{"compound": "Ti2Al", "space_group": "P63/mmc", "system": "(10-10) surface, 15.6 Å film", "method": "r2SCAN meta-GGA", "vacuum work function [eV]": 3.96}